[LAK on r2SCAN geometries] amorphous phase of InGaZnO4 (3 K/ps quench), H atom (neighbours Zn at 1.69 Å (which has 4 O), Ga at 2.10 Å (4 O); nearest O at 2.20 and 2.25 Å) with the most spin in its sphere at interstitial H (charge 0; as H on metal; nearest metals Zn at 1.7 Å, Ga at 2.1 Å, Zn at 2.8 Å, Ga at 3.2 Å and In at 3.4 Å) (remark: a learned potential made the glass; this form is never the stable one in HSE06): local s spin magnetization inside the PAW sphere = 0.228 electrons